Computed values

Crystal & Method & Remark & Valence offset (film less substrate) [eV] & Conduction offset (film less substrate) [eV] \\
\hline
cubic TiPtSn(100) on tetragonal potassium uranate (001) & r2SCAN+rVV10 with HSE06 band edges & - & 1.85 & -0.23 \\
rhombohedral yttrium oxyfluoride (0001) on tetragonal SmSF(001) & r2SCAN+rVV10 with HSE06 band edges & 4f levels left out & -1.82 & 2.81 \\